Computed values

At the r²SCAN level, macedonite (lead titanate) (+0.75% shear strain between [001] and [100]) shows a theoretical bandgap energy of 2.15 eV.
According to SOGGA, Ta2Ti2CN in P3m1 has a volume of 12.9 Å^3/atom.
At the r²SCAN level, InMgCaNaBr₆ in #146 shows a lowest optical phonon frequency at Γ (imaginary shown as negative) of 34.32 cm⁻¹, a mean high-frequency relative permittivity of 3.434, an orientationally averaged refractive index in the long-wavelength limit of 1.853 and an extraordinary minus ordinary refractive index of -0.038.
At the GGA-PBEsol level, ScTa5 in Cmmm shows a density of states N(E) averaged over approximately EF ± 0.2 eV of 1.463 states/eV per atom, a G_Hill of 52.58 GPa, an isotropic Young's modulus in the Voigt–Reuss–Hill (VRH) scheme of 142.5 GPa, a Voigt-Reuss-Hill Poisson ratio ν_VRH of 0.355, a longitudinal sound speed in the polycrystalline material of 4.026 km s⁻¹ and a vt (polycrystal) of 1.909 km s⁻¹.
According to r²SCAN, Ir₅Ti in #65 has a theoretical bandgap energy of 0.00 eV.
At the OFR2 level, NiTeSe in P3m1 (on the lattice of PdTeSe) shows a density of states N(E) averaged over approximately EF ± 0.2 eV of 0.502 states/eV per atom and a mean Fermi speed of 4.727 10⁵ m/s.
According to HISS+SOC, Cr₅W₃ in #123 (on the lattice of V3Cr5) has a density of states N(E) averaged over approximately EF ± 0.2 eV of 0.333 states/eV per atom.
According to GGA-PBEsol, Hg₃Mg₃Se₂S₄ in #8 has a hole eff. mass (directional harmonic avg.) of 0.366 m₀, a G_Hill of 15.33 GPa, an isotropic Young's modulus in the Voigt–Reuss–Hill (VRH) scheme of 42.05 GPa, a Voigt-Reuss-Hill Poisson ratio ν_VRH of 0.371 and a longitudinal sound speed in the polycrystalline material of 3.757 km s⁻¹.
According to r²SCAN, AuLa₂O₂ in #139 has a phonon-limited in-plane resistivity ρab at room temperature of 17.92 μΩ-cm, a phonon-induced electrical resistivity in the c direction at room temperature of 1343 μΩ-cm, an electron-phonon interaction constant lambda of 0.258 and a conduction-electron mean free path at room temperature of 10.72 nm.
At the LDA level, MgY2S3 in P-3m1 shows a formation energy from the elements of -2.04 eV atom⁻¹.
According to GAM, La2Ni2ON3 in Fmmm has a theoretical bandgap energy of 0.00 eV.
At the PET-MAD-S 1.6 (machine-learned potential) level, Ba₂SbH in #129 shows a volume of 32.2 Å^3/atom.
At the r²SCAN level, Tl₃KBr₄ in #221 shows a formation energy from the elements of -1.32 eV atom⁻¹.
According to LDA, MgInAlO4 in R3m (+1% uniaxial strain along [0001]) has a theoretical bandgap energy of 2.54 eV.
At the HSE level, silver indium selenide (AgInSe₂) in #166 (-0.75% biaxial strain in the (11-20) plane) shows a strain energy Es of 0.835 meV atom⁻¹ and an average in-plane stress (tensile positive) of -0.783 GPa.
At the HISS+SOC level, Ga4Al2N4SbP in Cm shows a volume of 14.3 Å^3/atom.
At the GGA-PBEsol level, PtHfSi in #216 shows a theoretical smallest valence-to-conduction band gap at the same k-point of 2.137 eV.
According to r²SCAN, Re3SnGe2 in P6/mmm has a volume of 18.1 Å^3/atom.
At the B1WC level, Cs2Mg2Si2O7 in P-31m shows a theoretical smallest valence-to-conduction band gap at the same k-point of 6.071 eV.
At the PET-OMat-S (machine-learned potential) level, Pb₃S₂BrCl in #8 shows a lowest optical phonon frequency at Γ (imaginary shown as negative) of 33.38 cm⁻¹.
According to r2SCAN+D3(BJ)-ATM, Ga₄InAs₅ in #44 has a hole eff. mass (directional harmonic avg.) of 0.115 m₀.
At the r2SCAN+D3(BJ)-ATM level, Hf2H4Se3S in Cm (remark: doubtful) shows an electron band mass of 0.55 m₀.
At the vdW-DF2 level, V4C3 in R-3m shows a theoretical bandgap energy of 0.00 eV.
According to GGA-PBEsol, Cu₄PtNb in #216 (-1.6% biaxial strain in the (110) plane) has a volume of 12.5 Å^3/atom.
At the PET-MAD-S 1.6 (machine-learned potential) level, PbBaS₂ in #6 (remark: without LO-TO splitting) shows a highest optical phonon frequency at Γ of 201 cm⁻¹.
According to GGA-PBEsol, YBiSbInO₆ in #146 (at 2 GPa) has a theoretical bandgap energy of 2.53 eV.
According to r2SCAN+rVV10, Hf2CrRh in P4/mmm has a theoretical bandgap energy of 0.00 eV.
At the HSE06+BSE level, Al₄InN₅ in #166 (at 12 GPa) shows a lowest direct exciton binding energy of 0.335 eV and a n_BSE(589 nm) of 2.352.
According to HSE, CrV₃Mo₂Nb₂C₄ in #107 has a density of states N(E) averaged over approximately EF ± 0.4 eV of 0.398 states/eV per atom and a NbMoCr₂C₂–NbMoV₂C₂ mixing energy (P4mm endmembers as reference) of -19.29 meV atom⁻¹.
According to GGA-PBEsol, SnAgPd₂ in #225 has a bulk modulus of 156 GPa.
According to r2SCAN+D3(BJ), TiZrHfO₆ in #156 has a hole eff. mass (directional harmonic avg.) of 3.351 m₀.
At the GGA-PBEsol level, NaLiCl₂ in #122 shows a hole eff. mass (directional harmonic avg.) of 1.774 m₀, a G_Hill of 4.16 GPa, an isotropic Young's modulus in the Voigt–Reuss–Hill (VRH) scheme of 11.64 GPa, a single-crystal elastic constant C11 of 28.18 GPa and a single-crystal elastic constant C12 of 19.95 GPa.